## amorphous 77Ga$_{2}$O$_{3}$–23SnO$_{2}$ (mol%)
r2SCAN+rVV10 results
remark: a learned potential made the glass
c$_{v}$ (harmonic, 500 K): 0.559 kJ/(kg K)
c$_{v}$ (harmonic, 600 K): 0.579 kJ/(kg K)

## amorphous 87HfO$_{2}$–13Nb$_{2}$O$_{5}$ (mol%)
r2SCAN+rVV10 results
remark: a learned potential made the glass
c$_{v}$ (harmonic, 500 K): 0.359 kJ/(kg K)
c$_{v}$ (harmonic, 600 K): 0.372 kJ/(kg K)